Calculated properties

the reaction CNH* → CN* + H* on Si-terminated NiSi2(111) / harmonic transition-state theory on r²SCAN+rVV10//rev-vdW-DF2 (remark: the same calculation in rev-vdW-DF2 missed its lab check on barriers) / log10 of the forward rate constant in s⁻¹ (200 °C): 9.0 / log10 of the forward rate constant in s⁻¹ (300 °C): 9.9 / log10 of the forward rate constant in s⁻¹ (400 °C): 10.5 / log10 of the backward rate constant in s⁻¹ (300 °C, per site at unit coverages): 2.9
reaction Ir(EtCp)(chd)* → Ir(chd)* + (EtCp)* on Ir(211), chd: 1,3-cyclohexadiene / harmonic transition-state theory on RPBE//rev-vdW-DF2 / log10 of the forward rate constant in s⁻¹ (200 °C): 12.2 / log10 of the forward rate constant in s⁻¹ (300 °C): 12.3 / log10 of the forward rate constant in s⁻¹ (400 °C): 12.4 / log10 of the backward rate constant in s⁻¹ (300 °C, per site at unit coverages): -1.4 / log10 of the reaction probability per collision from the gas (300 °C): 0.0
C–O bond scission of adsorbed CO to C* and O* on Ru(10-15) / harmonic transition-state theory on RPBE//rev-vdW-DF2 / log10 of the forward rate constant in s⁻¹ (200 °C): 3.1 / log10 of the forward rate constant in s⁻¹ (300 °C): 4.8 / log10 of the forward rate constant in s⁻¹ (400 °C): 6.0 / log10 of the backward rate constant in s⁻¹ (300 °C, per site at unit coverages): 1.5 / log10 of the reaction probability per collision from the gas (300 °C): -0.2
the reaction Ru(tmm)(CO)3* → Ru(CH2C(CH)CH2)(CO)3* + H* on Al-terminated RuAl(100), tmm: trimethylenemethane / harmonic transition-state theory on RPBE//rev-vdW-DF2 / log10 of the forward rate constant in s⁻¹ (200 °C): -0.9 / log10 of the forward rate constant in s⁻¹ (300 °C): 1.5 / log10 of the forward rate constant in s⁻¹ (400 °C): 3.2 / log10 of the backward rate constant in s⁻¹ (300 °C, per site at unit coverages): -9.6 / log10 of the reaction probability per collision from the gas (300 °C): -14.3
H2O* → OH* + H* on Mo(110) / harmonic transition-state theory on r²SCAN+rVV10//rev-vdW-DF2 (remark: the same calculation in rev-vdW-DF2 missed its lab check on barriers) / log10 of the forward rate constant in s⁻¹ (200 °C): 9.9 / log10 of the forward rate constant in s⁻¹ (300 °C): 10.3 / log10 of the forward rate constant in s⁻¹ (400 °C): 10.5 / log10 of the backward rate constant in s⁻¹ (300 °C, per site at unit coverages): -3.1 / log10 of the reaction probability per collision from the gas (300 °C): 0.0
Al(N(CH3)2)(Cp)* decomposition to Al(Cp)* and N(CH3)2* on NiAl(110) (Al/Ni-terminated) / harmonic transition-state theory on optB88-vdW//rev-vdW-DF2 (remark: the same calculation in rev-vdW-DF2 missed its lab check on barriers) / log10 of the forward rate constant in s⁻¹ (200 °C): 5.5 / log10 of the forward rate constant in s⁻¹ (300 °C): 6.8 / log10 of the forward rate constant in s⁻¹ (400 °C): 7.8 / log10 of the backward rate constant in s⁻¹ (300 °C, per site at unit coverages): 10.4
the reaction Rh(PF3)3* → Rh(PF3)2* + PF3* on Si-terminated MnP-type RhSi(011) (axes b < a < c) / harmonic transition-state theory on r²SCAN+rVV10//rev-vdW-DF2 (remark: the same calculation in rev-vdW-DF2 missed its lab check on barriers) / log10 of the forward rate constant in s⁻¹ (200 °C): 4.3 / log10 of the forward rate constant in s⁻¹ (300 °C): 5.7 / log10 of the forward rate constant in s⁻¹ (400 °C): 6.7 / log10 of the backward rate constant in s⁻¹ (300 °C, per site at unit coverages): 2.9
CHCHC* → CCHC* + H* on Co(0001) / harmonic transition-state theory on optB88-vdW//rev-vdW-DF2 (remark: the same calculation in rev-vdW-DF2 missed its lab check on barriers) / log10 of the forward rate constant in s⁻¹ (200 °C): 7.0 / log10 of the forward rate constant in s⁻¹ (300 °C): 8.1 / log10 of the forward rate constant in s⁻¹ (400 °C): 8.9 / log10 of the backward rate constant in s⁻¹ (300 °C, per site at unit coverages): 8.7
CH3CH2CH3* → CH3CHCH3* + H* on the Si-terminated C54-TiSi2(111) surface / harmonic transition-state theory on RPBE//rev-vdW-DF2 (remark: the reactant is unbound in this method, so this means little) / log10 of the forward rate constant in s⁻¹ (200 °C): -6.7 / log10 of the forward rate constant in s⁻¹ (300 °C): -3.6 / log10 of the forward rate constant in s⁻¹ (400 °C): -1.3
the reaction SiH3Cl* → SiH3* + Cl* on Mo/Si-terminated tetragonal MoSi2(110) / harmonic transition-state theory on r²SCAN+rVV10//rev-vdW-DF2 (remark: the same calculation in rev-vdW-DF2 missed its lab check on barriers; it probably has a faster way to split) / log10 of the forward rate constant in s⁻¹ (200 °C): 11.4 / log10 of the forward rate constant in s⁻¹ (300 °C): 11.6 / log10 of the forward rate constant in s⁻¹ (400 °C): 11.8 / log10 of the backward rate constant in s⁻¹ (300 °C, per site at unit coverages): 10.5 / log10 of the reaction probability per collision from the gas (300 °C): 0.0
surface reaction HI(ads) → H(ads) + I(ads) on W(110) / harmonic transition-state theory on r²SCAN+rVV10//rev-vdW-DF2 (remark: the same calculation in rev-vdW-DF2 missed its lab check on barriers; the saddle is mainly another motion than the bond's breaking) / log10 of the forward rate constant in s⁻¹ (200 °C): 12.7 / log10 of the forward rate constant in s⁻¹ (300 °C): 12.7 / log10 of the forward rate constant in s⁻¹ (400 °C): 12.7 / log10 of the backward rate constant in s⁻¹ (300 °C, per site at unit coverages): -9.9 / log10 of the reaction probability per collision from the gas (300 °C): 0.0
reaction cyclo[CH2CH2CH2CH2CH2]* → cyclo[CH2CH2CH2CH2CH]* + H* on Al-terminated γ-TiAl(110) / harmonic transition-state theory on RPBE//rev-vdW-DF2 (remark: the reactant is unbound in this method, so this means little) / log10 of the forward rate constant in s⁻¹ (200 °C): -5.1 / log10 of the forward rate constant in s⁻¹ (300 °C): -2.1 / log10 of the forward rate constant in s⁻¹ (400 °C): 0.0